## gaseous CrO2H(OiPr), name: hydrido(isopropoxo)dioxochromium
CCSD(T)//ωB97X-D3(BJ) results
remark: not checked against measurements; spin-contaminated
IP_vert: 11.48 eV

## gaseous CrO2H(NMe2), name: (dimethylamido)hydridodioxochromium
ωB97M-V//ωB97X-D3(BJ) results
N 2p character of the orbital vacated on vertical ionization: 52 %
Cr 3d character of the orbital vacated on vertical ionization: 15 %
H 1s character of the orbital vacated on vertical ionization: 14 %
O 2p character of the orbital vacated on vertical ionization: 13 %
C 2p character of the orbital vacated on vertical ionization: 4 %
r_rms of the orbital vacated on vertical ionisation: 1.7 Å

## bare silicon (100) with p(2×2) dimer buckling, one impact of a neutral 25 eV Xe atom, incident along the normal, on a line that passes 1.79 Å from Si at the top and 0.84 Å from Si 1.4 Å below the top, slab at 0 K, depths below the host's highest atom, negative above it
r²SCAN molecular dynamics results
remark: one trajectory, not a mean
distance between the projectile and the closest atom at time 1.3 fs: 4.17 Å
distance between the projectile and the closest atom at time 11.6 fs: 3.62 Å
distance between the projectile and the closest atom at time 22.3 fs: 3.09 Å
distance between the projectile and the closest atom at time 33.2 fs: 2.66 Å
distance between the projectile and the closest atom at time 44.5 fs: 2.41 Å
distance between the projectile and the closest atom at time 56.5 fs: 2.36 Å

## gaseous ReCl3, name: rhenium trichloride
binary-encounter-Bethe (BEB) theory on G0W0 levels//ωB97X-D3(BJ) results
remark: not checked against measurements
ionization rate constant Kiz for Maxwellian electrons at Te = 2 eV: 4e-16 m³/s
ionization rate constant Kiz for Maxwellian electrons at Te = 3 eV: 3.4e-15 m³/s
ionization rate constant Kiz for Maxwellian electrons at Te = 5 eV: 2.3e-14 m³/s
ionization rate constant Kiz for Maxwellian electrons at Te = 10 eV: 1.2e-13 m³/s

## gas-phase reaction In(NH2)Cl2 + NH3 → In(NH2)2Cl + HCl
collision-limit rate theory on r²SCAN-D4//ωB97X-D3(BJ) results
remark: the same calculation in ωB97M-V missed its lab check on rates; no saddle was found, and the real rate may be far lower
log10 of an upper bound on the high-pressure-limit rate coefficient in cm³ molecule⁻¹ s⁻¹ at 100 °C: -23.5
log10 of an upper bound on the high-pressure-limit rate coefficient in cm³ molecule⁻¹ s⁻¹ at 200 °C: -20.4
log10 of an upper bound on the high-pressure-limit rate coefficient in cm³ molecule⁻¹ s⁻¹ at 300 °C: -18.4
log10 of an upper bound on the high-pressure-limit rate coefficient in cm³ molecule⁻¹ s⁻¹ at 400 °C: -16.9

## hydroxylated HfO2(001) of the monoclinic phase, with 7.6 bridging OH groups per nm², reaction O-AlMeCl* + H2O → O-AlCl(OH)* + CH4 (co-reactant's ligand exchange; following O-H* + AlMe2Cl → O-AlMeCl* + CH4; the grafted Al is bonded to two O and one OH of the surface), 1.06 nm² cell
rev-vdW-DF2//r²SCAN+rVV10 results
remark: not checked against measurements
adsorption energy prior to reaction (negative values indicate binding): -0.98 eV
reaction energy from separated reactants to separated products: -1.50 eV
energy of reaction ΔEr at the most favourable site studied (reactants and products both separated): -1.89 eV
energy of the adsorbed products relative to the separated reactants, prior to desorption: -1.71 eV
desorption energy of the gas-phase product: 0.21 eV

## α-cristobalite SiO2(101) surface with a single-silanol density of 4.9 nm⁻², reaction O-SbCl2* + Sb(SiMe3)3 → O-SbCl(Sb(SiMe3)2)* + SiMe3Cl (ligand swap with a co-reactant; following O-H* + SbCl3 → O-SbCl2* + HCl; the grafted Sb is bonded to one O of the surface), 1.63 nm² cell
ωB97M-V//r²SCAN+rVV10 results
remark: not checked against measurements
adsorption energy prior to reaction, negative for binding: -1.02 eV
reaction energy from separated reactants to separated products: -1.05 eV
ΔE_rxn from the separated reactants to the adsorbed products, prior to desorption: -1.80 eV
desorption energy of the gaseous product: 0.75 eV

## alpha-Al2O3, Hf on the Al site next to Mg on the Al site (HfAl–MgAl), charge +1, spin 1/2, about C1 symmetry
PBEsol on HSE06 geometries results
total aluminum spin population: -0.01 electrons
total hafnium spin population: 0.00 electrons
total magnesium spin population: 0.01 electrons
total oxygen spin population: 1.00 electrons

## aqueous Hf(OH)3-OHf(OH)3 + H3PO4 reaction (Hf–O cleavage, HfO2 cluster model), no further explicit waters, etchant at 1 mol/L, a path on which the metal first binds the new group
LC-ωPBE-D3(BJ)/SMD//B3LYP-D4 results
remark: this method missed its lab check; includes the metal's uptake of water; the metal may hold too few waters; forms with a further bridge, which can be much lower, were left out
relative Gibbs energy of transition state 5 (Hf–O scission, 25 °C, separated reactants = 0): -41.3 kJ/mol
Gibbs free energy of the product complex relative to the separated reactants at 25 °C: -50.2 kJ/mol

## gas-phase oxidative addition TaHCp2 + HI → TaH2Cp2I
r²SCAN-D4//ωB97X-D3(BJ) results
remark: the same calculation in ωB97M-V missed its lab check on transition metals' reaction enthalpies; strong spin-orbit coupling is left out
heat of reaction ΔH at 298 K: -210.4 kJ/mol

## amorphous oxide of In and Zn in the atomic ratio 1:5, O atom (bonded to 1 In and 3 Zn; 2.90 Å from the defect) at an O vacancy holding one H (charge -1; as H on metal; the missing O was bonded to 4 Zn; nearest metals Zn at 1.9 Å, Zn at 1.9 Å, Zn at 2.0 Å, Zn at 2.5 Å and In at 3.0 Å)
DFT-r2SCAN results
remark: not checked against measurements; a learned potential made the glass; it may ionize in a larger cell; metals trap two of the electrons, and in HSE06 such forms are almost never as stable as charge +1; without the cell's charged background, about 0.2 eV higher per unit of positive charge; with the core hole its sign may differ
initial-state oxygen 1s core-electron binding energy minus its mean value in the film without defects: -0.20 eV
initial-state chemical shift of the O 1s XPS binding energy from the same atom's defect-free value: -0.17 eV

## clean rutile TiO2(110) slab, ordered monolayer of the phosphonic acid C12H11O3P (R-PO(OH)2 → RPO3H* + H*, R = biphenyl-4-yl, H* on a surface anion), 2.61 molecules per nm², 1 per cell
BEEF-vdW on rev-vdW-DF2 geometries results
remark: this kind of calculation missed its lab check; sensitive to the slab's thickness; such changes were mostly too negative
coating-induced work function change Δφ from the vacuum level shift under flat-band conditions: -1.16 eV

## bare α-Fe2O3(01-12), reaction Fe(hfac)* + Hhfac(g) → Fe(hfac)2* + H* (on O) at a top Fe atom (originally bonded to 5 O), 1.35 nm² cell
r²SCAN+rVV10 results
remark: not checked against measurements; a state may be metastable; crowded by its periodic images
ΔE_rxn for the ligand-uptake step: -1.15 eV

## amorphous oxide of Ga and Zn in the atomic ratio 5:1, O atom (bonded to 3 Ga; 3.95 Å from the defect) at interstitial H (charge +1; as a hydroxyl; nearest metals Ga at 2.4 Å, Ga at 2.4 Å, Ga at 2.8 Å, Ga at 3.0 Å and Ga at 3.1 Å)
DFT-r2SCAN results
remark: not checked against measurements; a learned potential made the glass; without the cell's charged background, about 0.2 eV higher per unit of positive charge; with the core hole its sign may differ
initial-state oxygen 1s core-electron binding energy minus its mean value in the film without defects: 0.14 eV
initial-state chemical shift of the O 1s XPS binding energy from the same atom's defect-free value: 0.31 eV

## the reaction Al(CH3)F* → AlF* + CH3* on Al-terminated NiAl(100)
RPBE//rev-vdW-DF2 results
reaction barrier measured from the adsorbed reactant: 0.59 eV

## a shorted capacitor of polar (Pca21) ZrO2 (001) between Ti-ended TiN(111) electrodes, 8 cation planes thick, rock-salt TiN strained to fit the film, abrupt single-domain model, polarization counted from cubic fluorite, with 1/2 H added for each outermost cation at its top interface
r²SCAN+rVV10 results
remark: not checked against measurements; a band edge is near the Fermi level in r2SCAN+rVV10, so carriers may spill into the film; electrons in the film probably pin an interface's barrier
change in mean electron barrier of both interfaces on polarization reversal (Pup − P_down): 0.29 eV